Calculated properties

## amorphous InGaZnO4 (cooled at 3 K/ps), O atom (of a hydroxyl; neighbours Ga at 1.85 Å (which has 4 O), Ga at 2.14 Å (5 O); H at 0.992 Å; 0.99 Å from the defect) at interstitial H (charge +1; as a hydroxyl; nearest metals Ga at 2.3 Å, Ga at 2.6 Å, In at 2.8 Å, In at 3.1 Å and In at 3.1 Å)
LAK on r²SCAN geometries results
remark: such values missed their lab check; a learned potential made the glass; the sign means little, as η is near 1
¹⁷O NMR quadrupolar coupling parameter C_Q: 5.50 MHz
quadrupolar asymmetry: 0.91